Simulation summary

With rev-vdW-DF2, we obtain for subsurface interstitial B under the Al-terminated γ-TiAl(110) surface (indices of the four-atom cell, 1.5 B atoms/nm², most stable site 2.15 to 5 Å deep) a vertical position of B above the clean surface's outermost atoms of -5.49 Å, a minimum B–Al interatomic distance of 2.09 Å, a minimum B–Ti interatomic distance of 2.10 Å and a net Bader charge of B of -2.44 e.